Simulation summary

Cu2ScN2I(100) (space group I-4m2), 6.1 Å film / GGA-PBE / density of states within about 0.2 eV of the Fermi level 0.544 states/eV per atom